First-principles data

With hybrid DFT (HSE06), we obtain for GaAl<sub>4</sub>As<sub>3</sub>Sb<sub>2</sub> (11-20) (space group R3m, No. 160) (film thickness 6.2 Å) an IP of 5.53 eV. Calculations on a freestanding sheet of rhombohedral antimony triselenide (layer count 1) with r2SCAN+D4 (remark: doubtful: it includes the strain energy of another functional's geometry) yield a ΔE<sub>f</sub> of -0.23 eV per atom. Calculations on a neutral As vacancy in EuFe2As2 (space group I4/mmm) (25-atom cell) with r2SCAN+rVV10 yield an electronic DOS in a window of about ±0.4 eV centered on the Fermi energy of 1.359 states/eV per atom, a spin polarisation near the Fermi level of 33.87 %, a net spin magnetisation per cell of 57.38 Bohr magnetons and a maximum local spin moment of 6.717 Bohr magnetons. With DFT (r2SCAN), we obtain for a neutral Si interstitial in alpha-ZrSi (space group Pnma) (32-atom cell, Zr-rich) (remark: doubtful: it includes the strain energy of another functional's geometry) an energy of formation of 6.19 eV. Calculations on a sheet of Bi2Sb2Se3Te3 with DFT (PBE) (remark: doubtful) yield an IP of 5.41 eV. Calculations on GaAl5P5As (space group Cm) with DFT (PBE) yield an a-axis length of 17.07 Å, a unit-cell parameter b of 3.921 Å, a lattice parameter c of 7.841 Å and a ∠(a, c) of the conventional cell of 103.3 deg. Calculations on BaIr<sub>2</sub>P<sub>2</sub> (101) (space group I4/mmm, No. 139) (film thickness 11.3 Å) with DFT (PBE) yield an electronic DOS in a window of about ±0.2 eV centered on the Fermi energy of 0.377 states/eV per atom. With DFT (PBE), we obtain for the (100) surface of Sr2PdO3 (space group Immm) (7.2 Å film) a calculated electronic band gap of 0.00 eV. With rVV10, we obtain for a freestanding sheet of orthorhombic palladium disulfide (thickness of 2 layers) an energy of cleavage of 0.51 J/m2. Calculations on neutral Zr on the Hf site (ZrHf) in ordered Hf<sub>0.5</sub>Zr<sub>0.5</sub>N (space group P4/mmm, No. 123) (-0.8% biaxial strain in the (001) plane, 32-atom supercell) with DFT (PBEsol) yield an average outward displacement of the defect's nearest neighbors of 0.036 Å and a maximum displacement of a host atom from its unrelaxed position of 0.038 Å. Calculations on Ni<sub>2</sub>In<sub>3</sub> (10-10) (space group P-3m1, No. 164) (film thickness 11.5 Å) with DFT (PBE) yield a γ<sub>surf</sub> of 1.15 J/m2. With DFT (r2SCAN), we obtain for In replacing Mg (InMg) in zinc-blende magnesium selenide (space group F-43m, No. 216) (1 out of 27) (remark: doubtful: it includes the strain energy of another functional's geometry) a ΔE<sub>sub</sub> of 2.74 eV. With DFT-LDA, we obtain for the (110) surface of SnPbS2 (space group P4/mmm) (5.9 Å film) a γ<sub>surf</sub> of 0.21 J/m2. Calculations on FeAs<sub>4</sub> (space group C2/c, No. 15) with DFT (r2SCAN) (remark: doubtful: it includes the strain energy of another functional's geometry) yield a ΔE<sub>f</sub> of -0.08 eV per atom. With DFT (PBEsol), we obtain for InGa<sub>2</sub>Al<sub>3</sub>N<sub>6</sub> (space group P3m1, No. 156) a calculated largest energy gap near the Fermi level of 1.211 eV and a calculated gap between the highest occupied and lowest unoccupied levels of 1.211 eV. With DFT (PBEsol), we obtain for ZrWTe<sub>8</sub> (100) (space group P422, No. 89) (film thickness 19.4 Å) a WF of 4.86 eV.